{"compound": "ScTi4Ir5", "space_group": "P4/mmm", "system": "(110) surface, 8.3 Å film", "method": "DFT-r2SCAN", "remark": "doubtful", "density of electronic states g(E) within roughly 0.2 eV on either side of the Fermi level [states/eV per atom]": 0.653}